Simulation summary

| compound | space group | system | functional | result |
|---|---|---|---|---|
| AgInTe2 | R3m | +1.6% biaxial strain in the (11-20) plane, other dimensions held | DFT (PBE) | density of states within about 0.2 eV of the Fermi level 0.211 states/eV per atom; mean Fermi velocity 3.112 10⁵ m/s; energy relative to the unstrained cell 3.737 meV/atom; mean in-plane stress, positive in tension 1.103 GPa |
| niobium(II) oxide | Pm-3m | -1% biaxial strain in the (001) plane | DFT (r2SCAN) | density of states within about 0.2 eV of the Fermi level 0.331 states/eV per atom; energy relative to the unstrained cell 5.133 meV/atom; mean in-plane stress, positive in tension -6.679 GPa |